Ba-Sr-Ga compound BaSrGa₂ (space group C2) by AM05 → density of electronic states g(E) within roughly 0.4 eV on either side of the Fermi level 0.760 states/eV per atom
ZrCo₆P₄ (zirconium cobalt phosphide) (space group P-6m2), (10-10) in-plane biaxial strain of +1.2% by LDA → density of electronic states g(E) within roughly 0.4 eV on either side of the Fermi level 0.690 states/eV per atom
TiMoIrO₉ (titanium molybdenum iridium oxide) (space group P4mm) by PBEsol → density of electronic states g(E) within roughly 0.4 eV on either side of the Fermi level 0.439 states/eV per atom, spin polarization near EF 15.42 %, maximum atom-resolved spin moment 0.256 Bohr magnetons
Fe5Co2Ni5 (space group C2/m), +3.38% shear strain between [010] and [001] by HSE06 → density of electronic states g(E) within roughly 0.4 eV on either side of the Fermi level 0.302 states/eV per atom, spin polarization near EF -32.89 %, maximum atom-resolved spin moment 3.323 Bohr magnetons
S₆SeTeV₄ (space group P1) by rev-vdW-DF2 → density of electronic states g(E) within roughly 0.4 eV on either side of the Fermi level 0.608 states/eV per atom, spin polarization near EF -17.99 %, maximum atom-resolved spin moment 0.667 Bohr magnetons
TaGe₂ (tantalum digermanide) (space group Pnma) by PBEsol → density of electronic states g(E) within roughly 0.4 eV on either side of the Fermi level 0.465 states/eV per atom
Co₄Fe₄Ga₄NbTa₃ (space group P-43m), +3% biaxial strain parallel to (111), zero out-of-plane strain by r2SCAN → density of electronic states g(E) within roughly 0.4 eV on either side of the Fermi level 0.644 states/eV per atom, spin polarization near EF 29.52 %, maximum atom-resolved spin moment 0.888 Bohr magnetons
BCTi₄ (space group Imma) by PBEsol → density of electronic states g(E) within roughly 0.4 eV on either side of the Fermi level 0.696 states/eV per atom
Hf-Pd compound HfPd (space group Pmma), with the lattice vectors of TiPd by SCAN → density of electronic states g(E) within roughly 0.4 eV on either side of the Fermi level 0.641 states/eV per atom
Ag8In3Sn (space group R3m) by HSE12 → density of electronic states g(E) within roughly 0.4 eV on either side of the Fermi level 0.284 states/eV per atom
Ir-Rh-Pt-Al compound Ir₃Rh₃Pt₂Al₈ (space group Fmm2), Fmm2 atomic arrangement with 71% mixed pairs by rev-vdW-DF2 → density of electronic states g(E) within roughly 0.4 eV on either side of the Fermi level 0.275 states/eV per atom
La6GdSe8 (space group Fm-3m), -3.6% biaxial strain in the (001) plane by BEEF-vdW → density of electronic states g(E) within roughly 0.4 eV on either side of the Fermi level 0.832 states/eV per atom, spin polarization near EF -39.02 %, maximum atom-resolved spin moment 6.668 Bohr magnetons
CaRuPb₂O₆ (calcium ruthenium lead oxide) (space group R3), R3 atomic arrangement with 71% mixed pairs by PBEsol → density of electronic states g(E) within roughly 0.4 eV on either side of the Fermi level 0.355 states/eV per atom, spin polarization near EF 33.77 %, maximum atom-resolved spin moment 1.154 Bohr magnetons, energy per atom referenced to the R-3-ordered phase with 57% unlike pairs 64.58 meV/atom
Zr-Au-Zn-Hg compound Zr₈Au₄Zn₃Hg (space group Immm) by r2SCAN → density of electronic states g(E) within roughly 0.4 eV on either side of the Fermi level 0.881 states/eV per atom
Ca₇In₃O₂ (calcium indium oxide) (space group Cmmm) by r2SCAN → density of electronic states g(E) within roughly 0.4 eV on either side of the Fermi level 0.298 states/eV per atom
ZrRuCoGe (zirconium ruthenium cobalt germanide) (space group P-43m) by r2SCAN → density of electronic states g(E) within roughly 0.4 eV on either side of the Fermi level 0.242 states/eV per atom, spin polarization near EF 89.14 %, maximum atom-resolved spin moment 1.243 Bohr magnetons, ΔE relative to the F-43m configuration -43.04 meV/atom
FeCo3Pd (space group P-1), P-1 order with 75% unlike pairs by HSE06 → density of electronic states g(E) within roughly 0.4 eV on either side of the Fermi level 0.329 states/eV per atom, spin polarization near EF -39.69 %, maximum atom-resolved spin moment 3.269 Bohr magnetons
Fe-Ni-Al compound FeNi₂Al₃ (space group P4/mmm) by LDA → density of electronic states g(E) within roughly 0.4 eV on either side of the Fermi level 0.576 states/eV per atom
Rh₈Li₃ZnGe₄ (rhodium lithium zinc germanide) (space group I4/mmm) by PBEsol → density of electronic states g(E) within roughly 0.4 eV on either side of the Fermi level 0.268 states/eV per atom, isotropic shear modulus μ (Hill approximation) 80.70 GPa, polycrystalline Young's modulus (Hill) 207.6 GPa, elastic stiffness coefficient c11 293.6 GPa, elastic stiffness coefficient c12 132.3 GPa, elastic stiffness coefficient c13 96.26 GPa
Ni-Pt-Co compound NiPtCo₆ (space group P4/nmm), with the lattice vectors of NiPtCu₆ by PBEsol → density of electronic states g(E) within roughly 0.4 eV on either side of the Fermi level 1.168 states/eV per atom, spin polarization near EF -67.55 %, maximum atom-resolved spin moment 1.756 Bohr magnetons
Ti7W6 (space group R-3m) by AM05 → density of electronic states g(E) within roughly 0.4 eV on either side of the Fermi level 1.159 states/eV per atom
S₇Ta₂TeW₂ (space group P3m1) by OFR2 → density of electronic states g(E) within roughly 0.4 eV on either side of the Fermi level 0.414 states/eV per atom
ThRhAs (thorium rhodium arsenide) (space group P4/nmm) by PBEsol → density of electronic states g(E) within roughly 0.4 eV on either side of the Fermi level 1.016 states/eV per atom, ΔE relative to the F-43m configuration 657.8 meV/atom
S₂Se₆Sn₃Ta (space group P3m1) by r²SCAN+D3(BJ) → density of electronic states g(E) within roughly 0.4 eV on either side of the Fermi level 0.208 states/eV per atom
Ge₂Ni₄Si₂Ti₃ (space group Immm), (001) in-plane biaxial strain of +1% by r2SCAN → density of electronic states g(E) within roughly 0.4 eV on either side of the Fermi level 0.507 states/eV per atom, strain energy Es 2.826 meV/atom, average in-plane stress (σxx + σyy)/2 (tensile > 0) 3.536 GPa
CaTi₂O₄ (calcium titanium oxide) (space group Cmcm) by MS2 → density of electronic states g(E) within roughly 0.4 eV on either side of the Fermi level 0.407 states/eV per atom
Ni-Ga compound NiGa₄ (space group P3₁21) by BEEF-vdW → density of electronic states g(E) within roughly 0.4 eV on either side of the Fermi level 0.365 states/eV per atom
Sc-Zn-In compound Sc₆Zn₅In (space group Cmmm) by PBEsol → density of electronic states g(E) within roughly 0.4 eV on either side of the Fermi level 0.806 states/eV per atom
Sr-Ca-Pb compound Sr₃Ca₃Pb₁₀ (space group C2) by r2SCAN → density of electronic states g(E) within roughly 0.4 eV on either side of the Fermi level 0.439 states/eV per atom
Pd3NiAu2 (space group P4/mmm), spins alternating (001) planes by PBEsol+SOC → density of electronic states g(E) within roughly 0.4 eV on either side of the Fermi level 1.019 states/eV per atom, maximum atom-resolved spin moment 0.810 Bohr magnetons, maximum absolute m_orb over all atomic sites 0.096 Bohr magnetons, energy with respect to the ferromagnetically initialized state 0.77 meV per Ni atom
Ge₃PbSi₄Y₆ (space group P1), (001) in-plane biaxial strain of -4.5% by HSE06 → density of electronic states g(E) within roughly 0.4 eV on either side of the Fermi level 0.313 states/eV per atom
AlB2-type yttrium diboride (space group P6/mmm) by r2SCAN → density of electronic states g(E) within roughly 0.4 eV on either side of the Fermi level 0.294 states/eV per atom, isotropic shear modulus μ (Hill approximation) 157.7 GPa, polycrystalline Young's modulus (Hill) 359.9 GPa, elastic stiffness coefficient c11 370.2 GPa, elastic stiffness coefficient c12 48.80 GPa, elastic stiffness coefficient c13 78.80 GPa